First-principles data

When MnIrAl2 (P4/mmm) is calculated with DFT (PBEsol), the net magnetization is 0.39 μB per atom. We ran DFT (PBE) on Ga3AlAs4 (Pmm2) (-2% biaxial strain in the (100) plane) and found that its average volume per atom is 23.2 Å³ per atom.